amorphous phase of In-Ga-Zn-O with 1:3:6 cation stoichiometry, O atom (bonded to 4 Zn; 3.35 Å from the defect) at an O vacancy holding one H (charge +1; as H on metal; the missing O was bonded to 1 Ga and 2 Zn; nearest metals Zn at 1.8 Å, Ga at 1.8 Å, Ga at 2.8 Å, Zn at 2.9 Å and Zn at 3.4 Å)
functional: r²SCAN
remark: such values missed their lab check; a learned potential made the glass; the sign means little, as η is near 1
C_Q(¹⁷O): -3.19 MHz
EFG asymmetry parameter η: 0.90

amorphous In-Ga oxide (In:Ga = 2:1), O atom (bonded to 2 In and 2 Ga; 3.23 Å from the defect) at interstitial H (charge -1; as H on metal; nearest metals Ga at 1.7 Å, In at 1.9 Å, Ga at 3.0 Å, In at 3.2 Å and In at 3.4 Å)
functional: HSE06 on r2SCAN geometries
remark: such values missed their lab check; a learned potential made the glass; the structure isn't a minimum in HSE06; usually not the lowest form at this charge
C_Q(¹⁷O): -2.48 MHz